F/NH-terminated β-Si3N4(0001) (6.0 F/nm², 6.0 NH/nm²), etch step (*N)2(*NH)SiF + HF(g) → (*N)(*NH)SiF2 + *NH (HF breaking the Si-N back bond (to *N)), 1.50 nm² surface cell
functional: rev-vdW-DF2//r2SCAN+rVV10
remark: r2SCAN+rVV10 missed its lab check on barriers
E_a (from the adsorbed state): 1.04 eV
transition-state energy relative to the separated reactants: 0.87 eV

Si(100)-(2×1) surface with all dimers doubly occupied by F (one per dimer atom), one impact of a neutral 50 eV Ar atom, impinging along the normal, 0.1 Å off the middle of the widest gap between top atoms, lateral distances 1.89 Å to Si sitting 1.2 Å below the top and 0.15 Å to Si sitting 2.5 Å below the top, 0 K slab, depths referenced to the host's top atom (positive below, negative above)
functional: r2SCAN molecular dynamics
remark: one trajectory, not a mean
kinetic energy (KE) of the bombarding particle after 503.9 fs: 0.02 eV